DFT results

1. Hf3Zr3GaSb2 (P-62m): HSE06 calculated E_gap 0.00 eV
2. Pb4Cd2Te3Se3 (C2): r2SCAN calculated E_gap 0.55 eV
3. Ga4Ag4Se7S (P1): HSE06 calculated E_gap 1.59 eV
4. Y4ZnGa3 (Imm2): HSE06 calculated E_gap 0.00 eV
5. Lu-Cu-In compound LuCuIn (P-62m), (10-10)-oriented surface, 12.6 Å thin film: PBEsol calculated E_gap 0.00 eV
6. Ir2In3 (P-3m1), (0001) surface, 11.0 Å film: WC calculated E_gap 0.00 eV
7. Mg-La-Cu compound MgLaCu (P-62m), (10-10)-oriented surface, 13.2 Å thin film: HSE06 calculated E_gap 0.00 eV
8. Mo2SSeTe2 (Cm): HSE06+D3 calculated E_gap 1.27 eV